Computed values

r²SCAN+U gives F4KV (Pnma, no. 62) a maximum local magnetic moment of 1.50 μB, a magnetic polarization J of 0.00 T and an energy change from FM to the most stable non-FM ordering of -2 meV per magnetic atom.
r²SCAN+rVV10 predicts that CuMn2Se3 (Cmc21) has a maximum local magnetic moment of 4.17 μB, a magnetic polarization J of 0.76 T, an absolute DOS spin polarization at EF of 100 % and an energy change from FM to the most stable non-FM ordering of 22 meV per magnetic atom.